First-principles data

optB86b-vdW on r²SCAN geometries predicts that interstitial silver (Ag_i) diffusion in RuSi (space group Pm-3m, No. 221) (remark: not checked against measurements; sensitive to the numerical settings) has a barrier to long-range 3D migration of 1.49 eV and a highest saddle-point energy along the Ag diffusion path relative to bulk Ag of 9.11 eV.
r²SCAN on HSE06 geometries predicts that platinum replacing aluminum (PtAl) in AlN (charge +1, spin 1, about C3v symmetry, nucleus: Al with 4 N at 1.88 to 1.90 Å, 5.39 Å from the atom with the most spin, mean of 3 alike) has a ²⁷Al C_Q of 1.86 MHz and an integrated spin magnetization in the atom's Voronoi volume of -0.001 electrons.
DD-PBE0 on HSE06 geometries predicts that a complex of tantalum replacing hafnium and scandium replacing hafnium (TaHf–ScHf) in monoclinic HfO2 (space group P21/c, No. 14) (charge -1, spin 1/2, about C1 symmetry) has a net unpaired spin on all hafnium atoms combined of 0.07 electrons, a net unpaired spin on all oxygen atoms combined of 0.25 electrons, a net unpaired spin on all scandium atoms combined of 0.00 electrons and a net unpaired spin on all tantalum atoms combined of 0.67 electrons.
ωB97X-D3(BJ) predicts that the gas-phase oxidative addition of N2H4 to CoCl2 to form Co(NH2)2Cl2 has a Co partial charge in the first reactant (Hirshfeld scheme) of 0.44 e, a reactive nitrogen–nitrogen bond length in the second reactant of 1.42 angstrom, a second-reactant N–N Mayer bond order for the bond that reacts of 1.08 and a reaction-site N charge in the second reactant from Hirshfeld population analysis of -0.23 e.
HSE06 on r²SCAN geometries gives a Ga atom (bonded to 4 O at 1.83 to 1.86 Å) in a-GaZnO (Ga:Zn = 1:1) (defect-free, quenched sample 7) (remark: such values missed their lab check; a learned potential made the glass) a ⁷¹Ga quadrupole coupling constant (C_Q) of -8.3 MHz.
HSE06 on r²SCAN geometries predicts that an O atom (bonded to 3 Ga; 3.16 Å from the defect) at interstitial H (charge -1; as H on metal; nearest metals Ga at 1.7 Å, Zn at 1.8 Å, Ga at 2.8 Å, Ga at 3.0 Å and Ga at 3.1 Å) in amorphous oxide with a metal composition of In:Ga:Zn = 1:4:1 (remark: such values missed their lab check; a learned potential made the glass; usually not the lowest form at this charge) has an electric quadrupole coupling constant C_Q of the O-17 nucleus of 5.85 MHz.
rev-vdW-DF2 gives SiH3N(CH3)2* → SiH2N(CH3)2* + H* on the Si-terminated Mo3Si(110) surface with 3.7 N(CH3)2/nm² preadsorbed (1.35 nm² cell) (remark: this method missed its lab check on clean surfaces' barriers; the layer rearranges into a higher form than its reference, and a lower one may exist; the search may have missed a lower arrangement of the layer) a transition-state energy relative to the adsorbed reactant of 0.19 eV and a ΔE_a,app (covered − clean), with gas-phase reference states of 1.02 eV.
HSE06 ΔSCF on r²SCAN+rVV10 geometries gives a C atom (in C4H8O; bonded to H, O and C, and to C of the surface) of reacted butanal (turned into C5H11O (with CH3 from the slab, on Si)) on amorphous SiO2 (OSiMe3: 2.1 nm⁻², OH: 2.1 nm⁻²) (coverage 0.69 per nm²) (remark: not checked against measurements; one small patch, and a learned potential made the glass; the surface is metastable, as it has a lower form; other products may be lower) a core-level C 1s binding-energy shift (relative to C bonded to H, O and C in gaseous butanal) of -2.53 eV.
ωB97M-V//r²SCAN+rVV10 gives the reaction C(CH3)3* → H* + CH2C(CH3)2(g) (β-hydride elimination; the group's β H atom goes to the Ge atom that bore the alkyl) at the two atoms of one dimer (Ge-C(CH3)3 and Ge-H) on otherwise H-terminated Ge(001)-(2×1) (2.56 nm² cell) (remark: not checked against measurements) an energy of reaction to the separated products of 1.42 eV.
rev-vdW-DF2 gives the reaction N2H4* → NH2NH* + H* on Mo(321) precovered with 6.3 I per nm² (1.11 nm² cell) (remark: this method missed its lab check on clean surfaces' barriers; the barrier may be too high, as the path starts above the reactants' lowest state; any barrier to entering the layer is left out) an apparent activation energy relative to the gas-phase reactant of -0.78 eV.
DD-PBE0 on r²SCAN geometries predicts that an added Pt atom in a-Al2O3 (charge 0, mean over cells' lowest sites) (remark: not checked against measurements; a learned potential made the glass) has an E_sol (ref. free Pt atom) of -2.29 eV.
optB86b-vdW predicts that monolayer PtS2 on a polar monolayer of α-In2Se3-type Al2Te3 (2×2 on √3×√3 cells, rotated by 30°, the polar layer strained to fit, the polar layer's dipole away from PtS2, which lies on its sixfold side) (remark: not checked against measurements) has a VB edge position relative to E_vac on the upper side of -5.906 eV and a CBM energy referenced to the top-surface vacuum level of -5.038 eV.
rev-vdW-DF2 predicts that an ordered monolayer of the thiol C6HF5S (R-SH → RS* + H*, R = pentafluorophenyl, H* on a surface anion) on clean rutile SnO2 (110) surface (3.11 molecules per nm², 2 per cell) (remark: this kind of calculation missed its lab check; sensitive to the slab's thickness; such changes were mostly too negative) has a change in work function after coating, taken as the vacuum-level step with band bending neglected of -0.22 eV.
HSE06 + one-dimensional multiphonon theory gives N on O's site next to Zn on Ga's site in InGaZnO4 (space group P2/m) (with its cations ordered, on the O site with 2 Ga + 2 Zn neighbours at a mean 2.03 Å, net spin 1 μB at charge -1 and 0 μB at charge -2) (remark: the pair isn't bound at some charges; other routes probably dominate; such values missed their lab check badly, and real capture can be far faster) a direct MPE hole capture cross section at 300 K (initial charge -2) of 4.8e-22 cm², a direct MPE hole capture cross section at 150 K (initial charge -2) of 6.8e-23 cm², a direct MPE hole capture cross section at 450 K (initial charge -2) of 4.7e-21 cm², a hole capture coefficient C_p at 300 K by direct multiphonon capture, initial charge state -2 of 3.9e-15 cm³/s and an E_a(σ_p) near 300 K, q = -2 before capture of 0.12 eV.
DFT-r2SCAN predicts that an O atom (bonded to 1 In and 2 Ga; to 2 In and 2 Ga without the defect; 3.06 Å from the defect) at interstitial H (charge +1; as a hydroxyl; nearest metals In at 2.5 Å, Ga at 2.7 Å, In at 2.7 Å, In at 2.8 Å and Ga at 2.9 Å) in a-InGaO (In:Ga = 1:1) (remark: not checked against measurements; a learned potential made the glass; without the cell's charged background, about 0.2 eV higher per unit of positive charge; with the core hole its sign may differ) has an O 1s binding energy shift without final-state effects, relative to the O average in the defect-free film of 0.29 eV and an initial-state ΔBE(O 1s) vs. the same atom without the defect of 0.01 eV.
PBEsol on HSE06 geometries predicts that interstitial H (charge -1; 1.7 Å into the 4H-SiC from the interface; nearest its centre are H at 0.0 Å, C at 1.1 Å and Si at 2.0 Å) in a stack of SiO2 on 4H-SiC(1-100) (remark: atoms' shifts narrowly missed their lab check; one small model of the interface) has an initial-state contribution to the defect-induced C 1s binding-energy shift of an atom 2.2 Å from the defect's center of -0.52 eV, an initial-state contribution to the defect-induced Si 2p binding-energy shift of an atom 2.3 Å from the defect's center of -0.40 eV, an initial-state contribution to the defect-induced C 1s binding-energy shift of an atom 2.5 Å from the defect's center of -0.51 eV, an initial-state contribution to the defect-induced Si 2p binding-energy shift of an atom 2.5 Å from the defect's center of -0.36 eV, an initial-state contribution to the defect-induced C 1s binding-energy shift of an atom 2.6 Å from the defect's center of -0.52 eV and an initial-state contribution to the defect-induced C 1s binding-energy shift of an atom 2.7 Å from the defect's center of -0.28 eV.
RPBE on rescaled r²SCAN geometries predicts that He trapped at a vacancy of Rh in RhAl (space group Pm-3m, No. 221) (He next to 8 Al and 6 Rh) (remark: not checked against measurements) has a ZPE-uncorrected E_bind(He_i–vacancy) with attraction taken as positive of 3.81 eV and an E_b(He–vacancy) for interstitial He (positive = bound, incl. r²SCAN ZPE) of 3.83 eV.
DFT-HSE06 gives Ga on Al's site next to interstitial H in θ-Al2O3 (space group C2/m) (charge 0, spin 1/2, on the Al site with 4 O at a mean 1.77 Å, about C1 symmetry, nucleus: H with 1 O at 1.49 Å, part of the defect and with the most spin) (remark: this charge is never the stable one) an eigenvalue of A(¹H) closest to zero of 872 MHz, a middle principal ¹H HFC value by magnitude of 884 MHz and a ¹H principal hyperfine coupling constant (largest in magnitude) of 902 MHz.
DFT-PBEsol predicts that isolated Cr_ad on H:Si(100)-(2×1) (one Si–H bond per dimer atom) (remark: the same calculation in r2SCAN+rVV10 missed its lab check on metal adatoms; the adatom is metastable, as it's lower once it enters or rearranges the surface; it lies within the top layers, so is no ordinary adatom) has an energy change on adsorbing an isolated atom on the surface (negative if bound) of -2.274 eV.
r²SCAN molecular dynamics predicts that one impact of a neutral 15 eV Ar atom on F- and NH-containing amorphous Si3N4 after atomic rearrangement (incident along the normal, aimed at a point 0.1 Å from the middle of the widest gap between the top atoms, on a line that passes 0.24 Å from H 1.7 Å below the top and 0.37 Å from N 2.5 Å below the top, slab at 0 K) (remark: the total energy wasn't well conserved; one trajectory, not a mean; a learned potential made the glass) has a max. recoil energy (target Si atoms) of 0.95 eV, a max. recoil energy (target N atoms) of 4.29 eV, a max. recoil energy (target F atoms) of 0.57 eV and a max. recoil energy (target H atoms) of 2.01 eV.
RPBE on rescaled r²SCAN geometries predicts that C trapped at a vacancy of Al in PtAl2 (space group Fm-3m, No. 225) (remark: not checked against measurements; the lowest interstitial has a host atom off its site, which may take a high barrier to reach; in the undisturbed crystal it would dissolve less, bind to vacancies more strongly and perhaps move faster) has a base-10 logarithm of the number of vacancies per host atom needed to bind half of the carbon atoms at 100 °C of -7.3, a base-10 logarithm of the number of vacancies per host atom needed to bind half of the carbon atoms at 400 °C of -3.9 and a base-10 logarithm of the number of vacancies per host atom needed to bind half of the carbon atoms at 800 °C of -2.3.
r²SCAN+rVV10 on rev-vdW-DF2 geometries predicts that an ordered monolayer of the silanetriol C6H8O3Si (O-H* + R-Si(OH)3 → O-Si(OH)2R* + H2O, R = phenyl) on 4H-SiC(0001) surface with 1 ML OH (one per outermost Si atom) (4.07 molecules per nm², 2 per cell) (remark: not checked against measurements; on the hexagonally stacked one of this polytype's two terraces; the silanes aren't cross-linked) has a monolayer formation energy per molecule from the uncoated substrate and the vapor (negative values favorable) of -0.40 eV.
optB88-vdW//rev-vdW-DF2 gives Ir(Me-amd)(CO)2 adsorbed on Ir(111) precovered with 6.2 CN per nm² (1.61 nm² cell, Me-amd: N,N'-dimethylacetamidinate) (remark: the same calculation in rev-vdW-DF2 missed its lab check on clean surfaces; the layer rearranges into a higher form than its reference, and a lower one may exist; the search may have missed a lower arrangement of the layer) an adsorbate binding energy (negative = attractive) of -4.20 eV.
r²SCAN+rVV10 gives layered hexagonal Al0.67Sc0.33N alloyed with Zn and Si (8.33% and 8.33% of the cation sublattice, respectively), flat layers imposed (stress-free, one quasi-random Al24Sc16Si4Zn4N48 cell) (remark: the same calculation in HSE06 missed its lab check) a calculated band-gap energy (counting any defect levels) of 1.68 eV.